Calculated properties

At the DFT-HSE06 level, tetragonal HfZrSn2S8 in #119 shows a calculated widest gap near the Fermi level of 1.940 eV and a calculated gap between filled and empty levels of 1.940 eV.
According to vdW-DF3-opt1, iodine at the selenium position (site 2 of 2) in rhombohedral Pt3Se4 in #166 (1-in-16 replacement) has a density of states within about 0.4 eV of the Fermi level of 0.339 states/eV per atom.
At the HISS level, silver at the indium position in cubic MgAuIn in #216 (1-in-16 replacement) shows a density of states within about 0.4 eV of the Fermi level of 0.371 states/eV per atom.
At the PET-OMAD-S (machine-learned potential) level, monoclinic Ca3Hg2P4 in #12 shows a volume of 21.3 Å³/atom.
At the HSEsol level, a monoclinic Sc5Co(100) slab in #12 (10.1 Å thin film) shows a work function of 3.20 eV.
According to DFT-PBEsol, zinc at the cobalt position in full-Heusler FeCo2Ga (doped with 6.25% zinc) has a lattice constant a of 5.656 Å, a mean distance from the doped site to its 8 nearest neighbours of 2.493 Å and a change in volume per atom of 1.033 %.
At the DFT-r2SCAN level, Zn substituting for Tl (site 2 of 2) in NaTl3Cu4Te2O12 in C2/m (1 in 6) (remark: not the ground state) shows a net spin moment of the cell of 7 μB and a largest spin moment on one atom of 0.631 μB.
At the HSE06+D3(BJ) level, antimony at the tellurium position in monoclinic Pt3S4Te2 in #12 (1-in-6 replacement) shows a calculated gap between filled and empty levels of 0.000 eV.
According to DFT-r2SCAN, cubic RhPdAgIn in #216 has a density of states within about 0.2 eV of the Fermi level of 0.202 states/eV per atom and a mean Fermi velocity of 8.897 10⁵ m/s.
According to DFT-PBEsol, indium at the mercury position in cubic Mg3HgTe4 in #215 (1-in-4 replacement) has a substitution energy of 0.37 eV.
According to DFT-PBEsol, tetragonal La2Pt2In in #127 has a density of states within about 0.4 eV of the Fermi level of 0.621 states/eV per atom.
At the DFT-PBEsol level, a neutral Al-on-Mo antisite in Mo2AlN in P63/mmc (32-atom cell) shows a density of states within about 0.4 eV of the Fermi level of 0.627 states/eV per atom.
According to N12-SX, chlorine at the ruthenium position in TiSi2-type RuAl2 (1-in-8 replacement) (remark: doubtful) has a net spin moment of the cell of 0.499 μB and a largest spin moment on one atom of 0.083 μB.
According to DFT-HSE06, trigonal K2BaTa3O9 in #164 has a density of states within about 0.4 eV of the Fermi level of 0.136 states/eV per atom.
According to DFT-r2SCAN, orthorhombic RuSn3Pb5 in #38 has a formation energy of 0.08 eV/atom.
According to DFT-HSE06, a tetragonal FeCo3Ga2(110) slab in #123 (6.0 Å thin film) has a calculated band gap of 0.00 eV.